Computed values

formula	symmetry	case	functional	result
tetragonal Hf2ZrCN2	#107	-	r²SCAN	mean density of states in a window of roughly ±0.4 eV centred on EF 0.235 states/eV per atom
rhombohedral Sb	R-3m	(11-20) surface, 15.1 Å film	PBEsol	surface energy σ 0.5 J/m^2